We ran HSE06 on r2SCAN geometries on an O atom (neighbours Ga at 1.88 Å (which has 4 O), Zn at 2.02 Å (4 O), Zn at 2.18 Å (6 O), In at 2.23 Å (5 O); 3.04 Å from the defect) at an O vacancy (charge +1; the missing O was bonded to 2 In and 1 Ga; nearest metals In at 2.0 Å, Ga at 2.0 Å, In at 2.7 Å, Ga at 2.9 Å and Zn at 3.3 Å) in low-density a-InGaZnO<sub>4</sub> (ρ = 5.53 g/cm³) (remark: a learned potential made the glass; this form is never the stable one in HSE06) and found that its site-projected s spin magnetisation (PAW sphere) is 0.005 electrons and its p contribution to the atom's net spin in its projector augmented-wave (PAW) sphere is 0.085 electrons.